Calculated properties

Calculations on a neutral tungsten vacancy (VW) (next to 4 Ta and 4 W) in tetragonal Ta<sub>4</sub>W<sub>3</sub> [I4/mmm, no. 139] (35-atom host supercell, W-rich regime) with HSE06 (remark: doubtful: it includes the strain energy of another functional's geometry) yield an energy of formation of 4.14 eV. Calculations on the tetragonal Al<sub>4</sub>GaN<sub>5</sub> (100) surface [I-4, no. 82] (10.4 Å slab) with PBEsol yield a calculated band gap of 0.64 eV. With r2SCAN+rVV10, we obtain for an aluminum dopant on an iron site (AlFe) in tetragonal Fe<sub>2</sub>NiW [P4/mmm, no. 123] (substituted fraction x = 1/16) (remark: doubtful: it includes the strain energy of another functional's geometry) a substitutional energy of -0.03 eV. Calculations on Ba2Au3Si [Pmm2] with PBEsol yield a N(E) within ~0.4 eV of E<sub>F</sub> of 0.558 states/eV per atom. With PBEsol+DMFT, we obtain for a thallium dopant on an indium site (TlIn) in rhombohedral CrInO<sub>2</sub> [R-3m, no. 166] (substituted fraction x = 1/7) a largest persistent d-electron local moment in the paramagnet of 2.912 Bohr magnetons and a highest instantaneous on-site magnetic moment of the d electrons of 3.060 Bohr magnetons. With LDA, we obtain for Ge substituting for P (6-fold site) in In2PSb [P-1] (1 in 9) a N(E) within ~0.4 eV of E<sub>F</sub> of 0.340 states/eV per atom. With rev-vdW-DF2, we obtain for a sodium dopant on a calcium site (NaCa) in hexagonal CaIn<sub>3</sub> [P6<sub>3</sub>/mmc, no. 194] (substituted fraction x = 1/6) a N(E) within ~0.4 eV of E<sub>F</sub> of 0.510 states/eV per atom. Calculations on the rhombohedral OSc (11-20) surface [R-3m, no. 166] (8.2 Å slab) with r2SCAN yield a ⟨d<sub>NN</sub>⟩ of 2.030 angstrom, a height difference between the highest and lowest nuclei in the film of 6.584 angstrom and a closest atom–atom distance of 1.995 angstrom. Calculations on the (110) surface of Ir2Ni5Ga [Fmmm] (10.4 Å film) with r2SCAN yield a N(E) within ~0.2 eV of E<sub>F</sub> of 1.419 states/eV per atom. With HSE06, we obtain for the rhombohedral CdInSbSe (11-20) surface [R3m, no. 160] (6.7 Å slab) a calculated minimum direct band gap of 1.686 eV. Calculations on the (100) surface of VRuGa [I4mm] (10.5 Å film) with SG4 yield a N(E) within ~0.2 eV of E<sub>F</sub> of 0.727 states/eV per atom. With PBEsol, we obtain for a bromine dopant on an oxygen site (BrO) (4-fold site) in hexagonal Ba<sub>4</sub>O<sub>9</sub>Ta<sub>2</sub> [P6<sub>3</sub>/m, no. 176] (substituted fraction x = 1/18) (remark: doubtful: differences from other cells or methods may come from unequal k-meshes, smearings or other settings) a largest on-site spin moment of 0.245 Bohr magnetons. Calculations on tetragonal AlCo<sub>2</sub>Ni [P4/mmm, no. 123] with LDA yield a N(E) within ~0.4 eV of E<sub>F</sub> of 1.294 states/eV per atom, a spin polarisation of the electronic states near the Fermi level of -51.65 % and a largest on-site spin moment of 1.193 Bohr magnetons. Calculations on the cubic NTi<sub>3</sub>Zn<sub>2</sub> (001) surface [P4<sub>1</sub>32, no. 213] (8.4 Å slab) with r2SCAN yield a surface energy γ of 2.25 J/m². With PET-MAD-S 1.6 (machine-learned potential), we obtain for a lanthanum dopant on a calcium site (LaCa) in trigonal As<sub>2</sub>CaNi<sub>2</sub>Y [P-3m1, no. 164] (substituted fraction x = 1/4) a substitutional energy of -0.84 eV. With PBEsol, we obtain for the orthorhombic PtRhW (110) surface [Imm2, no. 44] (8.9 Å slab) a calculated band gap of 0.00 eV.